Computed values

DFT-r2SCAN gives an In atom (bonded to 5 O; to 6 O without the defect; 2.04 Å from the defect) at an O vacancy (charge 0; the missing O was bonded to 2 In, 1 Ga and 1 Zn; nearest metals Ga at 1.4 Å, In at 2.0 Å, In at 2.2 Å, Zn at 2.6 Å and Ga at 3.2 Å) in amorphous oxide with a metal composition of In:Ga:Zn = 3:1:1 (remark: not checked against measurements; a learned potential made the glass; it may ionize in a larger cell; with the core hole its sign may differ) an initial-state ΔBE(In 1s) vs. the In mean in the defect-free film of -0.02 eV and an initial-state ΔBE(In 1s) vs. the same atom without the defect of 0.40 eV. HSE06 ΔSCF on r²SCAN+rVV10 geometries predicts that a surface Ti atom (bonded to 6 O; 1.5 Å below the adsorbate-free surface's top heavy atom) beside the adsorbed product of the step O-Ti(OMe)3* + H2O → O-Ti(OH)(OMe)2* + MeOH (earlier: Ti(OMe)4 monomer binds at O-H and loses OMe as MeOH) on hydroxylated anatase TiO2 (001) facet with 4.7 singly coordinated OH groups per nm² (coverage 0.78 per nm²) (remark: its lab check passed, but had no case like this; the real surface's full reconstruction is left out; its calibration, in a metal, may not carry over; the product may have lower forms; less sure for a transition metal in a compound) has a Ti 2p3/2 binding energy (referenced to the vacuum level of the adsorbate-free surface, calibrated to one measured line) of 463.83 eV. DFT-r2SCAN gives a Zn atom (neighbours O at 1.91, 1.99 and 2.05 Å; H at 1.69 Å; nearest metal Ga at 2.89 Å; 1.69 Å from the defect) at an O vacancy holding one H (charge -1; as H on metal; the missing O was bonded to 1 Ga and 3 Zn; nearest metals Ga at 1.6 Å, Zn at 1.7 Å, Zn at 2.1 Å, Zn at 2.2 Å and Zn at 3.0 Å) in amorphous Ga-Zn-O with Ga:Zn = 1:5 (remark: such values missed their lab check; a learned potential made the glass; it may ionize in a larger cell; metals trap two of the electrons, and in HSE06 such forms are almost never as stable as charge +1) a ⁶⁷Zn NMR quadrupolar coupling parameter C_Q of -16.5 MHz and an asymmetry parameter η of the electric field gradient tensor of 0.81. LAK on r²SCAN geometries gives an O atom (bonded to 4 Zn; 4.00 Å from the defect) at two interstitial H from a split H2 (charge 0; as one H on metal and a hydroxyl; the metals nearest to either H are Zn at 1.6 Å, Zn at 2.3 Å, Zn at 2.4 Å, Zn at 2.4 Å and Zn at 2.6 Å) in amorphous In-Zn-O with In:Zn = 1:3 (remark: such values missed their lab check; a learned potential made the glass) a ¹⁷O C_Q of -1.68 MHz. HSE06-D3(BJ)//r²SCAN+rVV10 predicts that the reaction N-H* + ZnEt2 → N-ZnEt* + C2H6 (first ligand exchange) on aminated monoclinic HfO2(001), with 3.8 bridging NH2 and 3.8 bridging OH per nm² (1.06 nm² cell) (remark: not checked against measurements) has an adsorption energy E_ads of the reactant (negative = exothermic) of -1.18 eV, a reaction energy from separated reactants to separated products of -1.08 eV, a reaction energy from separated reactants to separated products at the most favorable site found of -1.23 eV, an energy change on going from infinitely separated reactants to surface-bound products, before any desorb of -1.26 eV and a volatile by-product desorption energy of 0.18 eV. r²SCAN+rVV10 predicts that the reaction Ge-S + HBr → Ge-Br + H-S of one molecule with one Ge-S bond in amorphous-phase GeS2 (at one 2.21 Å bond picked for a low transition state, with the attacked Ge bonded to 4 S, and the leaving S to 2 Ge at an angle of 99° to the bond, at the transition state) (remark: a learned potential made the glass; the attacked bond doesn't fully break) has an imaginary frequency ω_i of the unstable mode in an otherwise rigid glass of 127 cm⁻¹, a Ge···S separation of the attacked centre and the leaving atom of 2.33 Å, an internuclear distance r between the attacked germanium and the bromine of the attacking molecule of 3.05 Å, a Br(molecule)–H(transferred) distance of 2.13 Å and a distance between the leaving S and the transferred H of 1.41 Å. DFT-r2SCAN predicts that Y at the Cu(111)/TiN(111) coincidence interface with N-terminated TiN (one solute atom per 0.66 nm², matched at 4:3 surface cells, rotated by 30°, TiN strained by -2.4% and -2.4%) (remark: this method missed its lab check; an idealized interface, with no sites tried inside the TiN; may depend strongly on the coverage; the two sides sheared, so it depends on the coverage) has a ΔW_sep per solute atom (Rice-Wang), solute on the Cu fracture surface, negative for embrittlement of 0.63 eV and a change in work of separation per unit area (solute on the Cu fracture surface) of 0.15 J/m². rev-vdW-DF2 predicts that an ordered monolayer of the sulfonic acid C4H10O3S (R-SO3H → RSO3* + H*, R = butyl, H* on a surface anion) on clean wurtzite ZnO(10-10) (2.39 molecules per nm², 2 per cell) (remark: this kind of calculation missed its lab check; such changes were mostly too negative) has a ΔΦ (vacuum level shift, no band bending) of 0.15 eV. DFT-HSE06 predicts that a Si vacancy with 3 added H atoms near the HfSiO4/Si(001) interface (3.1 Å into the Si from interface 1, the upper (001) face of Si against HfSiO4) (remark: one site in one model; includes a wider rearrangement of the stack; the defect moves or rebonds away from this site; not checked against measurements) has a passivation energy relative to H2 molecules (negative if exothermic) with the Fermi level at Si midgap of -0.66 eV. DFT-r2SCAN gives an O atom (bonded to 3 Ga and 1 Zn; 2.61 Å from the defect) at an O vacancy holding one H (charge -1; as H on metal; the missing O was bonded to 3 Ga; nearest metals Ga at 1.7 Å, Ga at 1.8 Å, Ga at 2.2 Å, Zn at 2.9 Å and Ga at 3.1 Å) in amorphous Ga-Zn-O with Ga:Zn = 2:1 (remark: not checked against measurements; a learned potential made the glass; metals trap two of the electrons; without the cell's charged background, about 0.2 eV higher per unit of positive charge; with the core hole its sign may differ) an initial-state ΔBE(O 1s) vs. the O mean in the defect-free film of 0.03 eV and an initial-state ΔBE(O 1s) vs. the same atom without the defect of -0.09 eV. DFT-r2SCAN gives an O atom (bonded to 2 In and 1 Ga at 1.82 to 2.23 Å) in amorphous oxide with a metal composition of In:Ga:Zn = 2:3:1 (defect-free, quenched sample 7) (remark: such values missed their lab check; a learned potential made the glass) a ¹⁷O C_Q of -3.16 MHz and an asymmetry parameter η of the electric field gradient tensor of 0.42. CCSD(T)//ωB97X-D3(BJ) gives the gas-phase dissociative ionization e⁻ + LaEt2(OH) → LaEt2⁺ + OH + 2 e⁻ (remark: not checked against measurements) a thermochemical reaction threshold ΔE(0 K) of 10.04 eV. rev-vdW-DF2 gives the surface reaction Ir(CH2CHCH2)(CO)3_ads → Ir(CH2CCH2)(CO)3_ads + H_ads on Ir(211) with 7.7 × 10¹⁴ cm⁻² of preadsorbed NH (1.82 nm² cell) (remark: the barrier may be far too high, as the path may not begin at the reactant's lowest pose) a C-H bond length in the transition state (breaking bond) of 1.51 Å, a magnitude of the imaginary frequency at the transition state in the rigid-slab approximation of 674 cm⁻¹, a net adsorbate charge at the transition state from Bader analysis of -0.71 e and a ΔZPE‡ (forward) of -0.13 eV. DD-r²SCAN predicts that Sn replacing In adjacent to a Zn antisite on the Ga site (Sn_In–Zn_Ga) in IGZO [P2/m, No. 10] (with its cations ordered, on the In site with 6 O neighbours at a mean 2.19 Å, net spin 1 μB at charge +1 and 0 μB at charge 0) has an ε(+1/0) − E_v of 1.02 eV and an E_c − ε(+1/0) of 3.07 eV. transition-state theory on PBEsol with r²SCAN+rVV10's prefactor gives a single Fe atom adsorbed at the B step edge (triangular microfacet) of Ag(111) (remark: the same calculation in r2SCAN+rVV10 missed its lab check on barriers) a single-path hop rate of a step-attached adatom along the step foot at 25 °C of 360000 s⁻¹, a single-path hop rate of a step-attached adatom along the step foot at 100 °C of 8.7e+06 s⁻¹, a single-path hop rate of a step-attached adatom along the step foot at 250 °C of 3.2e+08 s⁻¹ and a single-path hop rate of a step-attached adatom along the step foot at 400 °C of 2.4e+09 s⁻¹. rev-vdW-DF2 predicts that additional H atom adsorbed on the Al-terminated (110) surface of Al3Ti carrying 21.4 preadsorbed H per nm² (1.4 nm² cell) (remark: the surface itself rearranges) has a shortest interfacial H–Al bond, adsorbate H to surface Al of 1.60 Å.